Crystal & Symmetry & System & Method & Cell volume per atom [Å³/atom] \\
\hline
W4FeNiB4 & C2/m & +3% biaxial strain in the (100) plane & PBEsol & 10.6 \\